Simulation summary

crystal	space group	method	elastic Debye temperature θ_D [K]
orthorhombic Cu6Ag	Immm	DFT (PBEsol)	327.1
monoclinic In3AsS3	Cm	DFT (PBEsol)	187.4
rhombohedral TiLiNaTeO6	R3	MACE-MPA-0 (machine-learned potential)	398.3
tetragonal Nb2TaSi2	P4/mbm	r2SCAN meta-GGA	491.6